Formula & Space group & Case & Functional & Dilatation normal to the fault plane [Å] & Electron potential energy discontinuity at the fault, positive if higher on the cation-face side [eV] \\
\hline
cubic BeTe & F-43m & intrinsic-type stacking fault on the (111) plane & r2SCAN meta-GGA & 0.042 & -0.043 \\